Compound, Space group, Method, Result
Pa7Tl, Fm-3m, r²SCAN, closest Pa–Pa contact distance 3.27 Å; shortest Pa–Tl distance 3.27 Å
TiRhPdZn, F4̄3m, r²SCAN, shortest Rh–Zn distance 2.65 Å; shortest Ti–Pd distance 2.65 Å; shortest Ti–Rh distance 2.65 Å